Relaxed structures from a DFT study of the recoil ejection of Zn from the surface of initially bare wurtzite ZnO(10-10), then modified (O replaced by 2 F: 0.7 per nm²)

They can include metastable forms, forms that only their symmetry keeps from distorting, and reference structures, such as a clean host or a free molecule. Many lattices were held, and may come from another functional. Learned potentials proposed many of the starting structures, and made any amorphous part.

A slab (2 F, 63 O and 64 Zn atoms), relaxed in r2SCAN with the first 64 atoms held:
129
Lattice="12.9027 0 0 0 10.3924 0 0 0 24.7" pbc="T T F"
O 1.611 1.972 2
O 4.837 1.972 2
O 8.062 1.972 2
O 11.288 1.972 2
O 1.611 7.168 2
O 4.837 7.168 2
O 8.062 7.168 2
O 11.288 7.168 2
Zn 1.607 0.163 2.344
Zn 4.833 0.163 2.344
Zn 8.059 0.163 2.344
Zn 11.284 0.163 2.344
Zn 1.607 5.359 2.344
Zn 4.833 5.359 2.344
Zn 8.059 5.359 2.344
Zn 11.284 5.359 2.344
Zn 3.224 2.578 2.815
Zn 6.45 2.578 2.815
Zn 9.675 2.578 2.815
Zn 12.901 2.578 2.815
Zn 3.224 7.774 2.815
Zn 6.45 7.774 2.815
Zn 9.675 7.774 2.815
Zn 12.901 7.774 2.815
O 3.22 4.541 2.964
O 6.446 4.541 2.964
O 9.671 4.541 2.964
O 12.897 4.541 2.964
O 3.22 9.737 2.964
O 6.446 9.737 2.964
O 9.671 9.737 2.964
O 12.897 9.737 2.964
O 0.003 1.941 4.765
O 3.228 1.941 4.765
O 6.454 1.941 4.765
O 9.68 1.941 4.765
O 0.003 7.137 4.765
O 3.228 7.137 4.765
O 6.454 7.137 4.765
O 9.68 7.137 4.765
Zn -0.001 5.179 4.878
Zn 3.225 5.179 4.878
Zn 6.45 5.179 4.878
Zn 9.676 5.179 4.878
Zn -0.001 10.376 4.878
Zn 3.225 10.376 4.878
Zn 6.45 10.376 4.878
Zn 9.676 10.376 4.878
Zn 1.616 2.556 5.675
Zn 4.841 2.556 5.675
Zn 8.067 2.556 5.675
Zn 11.293 2.556 5.675
Zn 1.616 7.752 5.675
Zn 4.841 7.752 5.675
Zn 8.067 7.752 5.675
Zn 11.293 7.752 5.675
O 1.612 4.53 5.758
O 4.838 4.53 5.758
O 8.064 4.53 5.758
O 11.289 4.53 5.758
O 1.612 9.726 5.758
O 4.838 9.726 5.758
O 8.064 9.726 5.758
O 11.289 9.726 5.758
O 8.081 1.911 7.545
O 4.806 1.929 7.552
O 1.628 1.963 7.605
O 11.257 1.953 7.608
Zn 1.604 5.13 7.638
Zn 8.105 5.134 7.641
Zn 4.833 5.178 7.622
O 1.617 7.116 7.572
O 4.831 7.142 7.571
O 8.074 7.113 7.574
O 11.29 7.108 7.572
Zn 1.611 10.379 7.641
Zn 11.287 5.119 7.668
Zn 8.073 10.331 7.66
Zn 4.85 10.353 7.653
Zn 11.281 10.368 7.656
Zn 6.451 2.569 8.414
Zn 3.254 2.568 8.545
Zn 12.89 2.564 8.497
O 6.443 4.544 8.511
Zn 6.459 7.744 8.477
Zn 3.221 7.792 8.456
Zn 9.683 7.767 8.486
Zn 12.9 7.781 8.454
Zn 9.611 2.532 8.59
O 0.013 4.529 8.594
O 3.237 4.538 8.563
O 9.681 4.503 8.601
O 0.004 9.743 8.571
O 6.454 9.691 8.551
O 9.686 9.731 8.606
O 3.22 9.75 8.573
O 6.462 1.914 10.217
O 12.88 1.939 10.434
Zn 6.561 5.105 10.387
Zn 3.111 5.174 10.424
O 0.02 7.11 10.381
O 3.248 7.12 10.399
O 6.409 7.064 10.401
O 9.683 7.069 10.391
O 9.549 1.941 10.535
O 3.289 1.993 10.506
Zn 3.227 10.385 10.507
Zn 6.531 10.376 10.487
Zn 12.898 10.357 10.535
Zn 9.672 5.09 10.574
Zn 12.901 5.136 10.55
Zn 9.673 10.365 10.592
Zn 1.615 7.945 11.029
Zn 8.058 7.853 11.036
Zn 11.287 7.905 11.013
Zn 4.848 8.002 11.009
Zn 1.606 2.705 11.095
Zn 11.211 2.703 11.07
F 4.824 4.436 11.184
O 4.868 9.818 11.321
Zn 4.959 2.355 11.401
Zn 7.858 2.647 11.412
O 1.63 4.541 11.402
O 8.042 4.534 11.381
O 11.306 4.527 11.391
O 8.067 9.669 11.366
O 11.301 9.722 11.37
O 1.628 9.765 11.351
F 6.294 2.392 12.764
